| Crystal | System | Theory | Remark | log10(k_f/s⁻¹) at 200 °C | log10(k_f/s⁻¹) at 300 °C | log10(k_f/s⁻¹) at 400 °C |
|---|---|---|---|---|---|---|
| reaction Rh(MeCp)(chd)* → Rh(MeCp)* + chd* on Rh(111) precovered with 5.7 NH per nm² | 1.57 nm² cell, chd: 1,3-cyclohexadiene | harmonic transition-state theory on RPBE//rev-vdW-DF2 | DFT didn't follow the whole path; may be too fast, as any rise to the separated fragments isn't counted; the reactant is unbound in this method, so this means little | -3.0 | -0.1 | 1.9 |